First-principles data

crystal; space group; system; theory; remark; threshold defect concentration (lowering the lattice thermal conductivity at 300 K by 10%) [cm⁻³]; threshold defect concentration (lowering the lattice thermal conductivity at 300 K by 50%) [cm⁻³]
alpha-Al2O3; R-3c; F on O's site, charge -1, F relaxed off the site, like an interstitial beside a vacancy, no free-carrier scattering, averaged over directions; r2SCAN + T-matrix and Boltzmann transport; "this method missed its lab check on dopants that give free carriers; the defect's scattering is probably a little low"; 1.7e+19; 2.4e+20